DFT-r2SCAN gives PrRu₂Ge₂ (I4/mmm, tetragonal) a ħΩ_p of 4.4 eV, a r.m.s. band velocity at the Fermi level of 0.59 ×10⁶ m/s, a logarithmic average phonon frequency ω_log of 16 meV, an Allen–Dynes root-mean-square phonon frequency ω2 of 19 meV, an Eliashberg function moment 2∫ω α²F(ω) dω of 97 meV² and a λ-weighted median phonon energy of 14 meV.
PBEsol with spin–orbit coupling gives Rh3Tl2S2 (R-3m) a ħΩ_p of 2.9 eV, a r.m.s. band velocity at the Fermi level of 0.28 ×10⁶ m/s, a logarithmic average phonon frequency ω_log of 12 meV, an Allen–Dynes root-mean-square phonon frequency ω2 of 17 meV, an Eliashberg function moment 2∫ω α²F(ω) dω of 230 meV² and a λ-weighted median phonon energy of 11 meV.
DFT-r2SCAN gives La₄SiSe₂S (P2/m, monoclinic) a ħΩ_p of 3.7 eV, a r.m.s. band velocity at the Fermi level of 0.60 ×10⁶ m/s, a spin-summed density of states at the Fermi energy of 0.41 per eV per atom, a λ of 0.27, a λtr of 0.32 and a phonon energy at which the cumulative transport electron-phonon coupling reaches half its total of 14 meV.
PBEsol with spin–orbit coupling predicts that YTaB₄ (P6/mmm, hexagonal) has a ħΩ_p of 4.4 eV, a r.m.s. band velocity at the Fermi level of 0.72 ×10⁶ m/s, a logarithmic average phonon frequency ω_log of 40 meV, an Allen–Dynes root-mean-square phonon frequency ω2 of 57 meV, an Eliashberg function moment 2∫ω α²F(ω) dω of 620 meV² and a λ-weighted median phonon energy of 51 meV.
DFT-PBEsol predicts that Co3Ru (P-6m2) has a plasma energy ħω_p per spin of 3.7 eV, a single-spin density of states at the Fermi energy of 0.45 per eV per atom, a λep in each spin channel of 0.40 and a λtr (each spin) of 0.43.
PBEsol with spin–orbit coupling predicts that CaIrGe₃ (I4mm, tetragonal) has a plasma energy ħω_p along a of 3.6 eV and a plasma energy along the c axis of 4.7 eV.
DFT-r2SCAN gives ZrIn₃ (I4/mmm, tetragonal) a ħΩ_p of 4.5 eV, a r.m.s. band velocity at the Fermi level of 0.73 ×10⁶ m/s, a logarithmic average phonon frequency ω_log of 13 meV, an Allen–Dynes root-mean-square phonon frequency ω2 of 15 meV, an Eliashberg function moment 2∫ω α²F(ω) dω of 49 meV² and a λ-weighted median phonon energy of 13 meV.
DFT-r2SCAN gives MgPd5Zn2 (I4/mmm) a ħΩ_p of 4.1 eV, a r.m.s. band velocity at the Fermi level of 0.73 ×10⁶ m/s, a spin-summed density of states at the Fermi energy of 0.17 per eV per atom, a λ of 0.10, a λtr of 0.11 and a phonon energy at which the cumulative transport electron-phonon coupling reaches half its total of 14 meV.
PBEsol with spin–orbit coupling predicts that ZrNiBi (F-43m) has a ħΩ_p of 4.0 eV, a r.m.s. band velocity at the Fermi level of 0.43 ×10⁶ m/s, a logarithmic average phonon frequency ω_log of 11 meV, an Allen–Dynes root-mean-square phonon frequency ω2 of 14 meV, an Eliashberg function moment 2∫ω α²F(ω) dω of 110 meV² and a λ-weighted median phonon energy of 11 meV.
DFT-r2SCAN gives ErZn₁₂ (I4/mmm, tetragonal) a ħΩ_p of 5.9 eV, a r.m.s. band velocity at the Fermi level of 1.09 ×10⁶ m/s, a logarithmic average phonon frequency ω_log of 12 meV, an Allen–Dynes root-mean-square phonon frequency ω2 of 15 meV, an Eliashberg function moment 2∫ω α²F(ω) dω of 65 meV² and a λ-weighted median phonon energy of 12 meV.
DFT-r2SCAN predicts that Th2Tl (I4/mcm) has a plasma energy ħω_p along a of 3.0 eV and a plasma energy along the c axis of 4.0 eV.
DFT-r2SCAN gives TbPd₂Sn (Fm3̄m, cubic) a ħΩ_p of 4.4 eV, a r.m.s. band velocity at the Fermi level of 0.55 ×10⁶ m/s, a spin-summed density of states at the Fermi energy of 0.48 per eV per atom, a λ of 2.08, a λtr of 2.26 and a phonon energy at which the cumulative transport electron-phonon coupling reaches half its total of 3.0 meV.
DFT-r2SCAN gives LaRh₂B₂C (I4/mmm, tetragonal) a ħΩ_p of 4.5 eV, a r.m.s. band velocity at the Fermi level of 0.56 ×10⁶ m/s, a spin-summed density of states at the Fermi energy of 0.31 per eV per atom, a λ of 0.30, a λtr of 0.32 and a phonon energy at which the cumulative transport electron-phonon coupling reaches half its total of 18 meV.
DFT-r2SCAN gives Nb₂AuSn (I4/mmm, tetragonal) a ħΩ_p of 4.6 eV, a r.m.s. band velocity at the Fermi level of 0.71 ×10⁶ m/s, a logarithmic average phonon frequency ω_log of 15 meV, an Allen–Dynes root-mean-square phonon frequency ω2 of 18 meV, an Eliashberg function moment 2∫ω α²F(ω) dω of 79 meV² and a λ-weighted median phonon energy of 16 meV.
DFT-r2SCAN gives CuZr2S4 (Fd-3m) a ħΩ_p of 3.2 eV, a r.m.s. band velocity at the Fermi level of 0.45 ×10⁶ m/s, a spin-summed density of states at the Fermi energy of 0.39 per eV per atom, a λ of 0.49, a λtr of 0.58 and a phonon energy at which the cumulative transport electron-phonon coupling reaches half its total of 16 meV.
DFT-r2SCAN predicts that CaRhIn₄ (Pmma, orthorhombic) has a ħΩ_p of 3.7 eV, a r.m.s. band velocity at the Fermi level of 0.78 ×10⁶ m/s, a spin-summed density of states at the Fermi energy of 0.20 per eV per atom, a λ of 0.21, a λtr of 0.21 and a phonon energy at which the cumulative transport electron-phonon coupling reaches half its total of 11 meV.